| crystal | system | theory | TS Bader partial charge on the reacting Zr atom [e] | TS Bader partial charge on the reacting F atom [e] | TS Bader partial charge on the reacting H atom [e] | TS Bader partial charge on the reacting Br atom [e] |
|---|---|---|---|---|---|---|
| β-ZrF$_{4}$(100) + 1 ZrF$_{4}$ unit | ligand transfer F* + HBr → Br* + HF, which hands Br to the added Zr atom (originally bonded to 6 F), 1.54 nm² surface cell | r2SCAN+rVV10 | 2.83 | -0.69 | 0.45 | -0.39 |